DFT results

Within GGA-PBE, KLaBi (I4/mmm) (+2.25% shear strain between [001] and [100]) is found to have an average nearest-neighbor distance of 3.511 Å, a shortest Bi–neighbor distance in the first coordination shell of 3.397 Å and a longest Bi bond length in the first coordination shell of 3.896 Å.

Within LDA, ZrTi3Si4 (Pmm2) (remark: doubtful: it relaxed to a cell whose proportions differ from the given one's by over 8%) is found to have a density of states within about 0.2 eV of the Fermi energy of 0.545 states/eV per atom.

Within GGA-PBEsol, alpha-PbF2 (Pnma) (-0.5% biaxial strain in the (010) plane) is found to have a static dielectric constant κ of 37.7. As measured, unstrained PbF2 (phase not stated) has a static permittivity of 29.3.

Within SCAN, RhCoAl2 (P4/mmm) (-1.5% uniaxial strain along [100]) is found to have a density of states within about 0.2 eV of the Fermi energy of 0.335 states/eV per atom and an average v_F of 3.710 10⁵ m/s.